First-principles data

[GGA-PBEsol] CuPd2Fe, (100)-oriented film, film thickness ca. 8 Å, Miller indices {110} in the underlying tetragonal lattice, Zn substitution at the outermost Cu positions: work function = 4.77 eV